Compound; Space group; Theory; ρ [g/cm³]; Average nearest-neighbor distance [Å]; a [Å]; Lattice constant b [Å]; c-axis length [Å]; Lattice angle β of the conventional cell [deg]
Rb2HfCl2Br4; C2/m; r2SCAN; 4.141; 2.741; 12.78; 7.554; 7.660; 126.7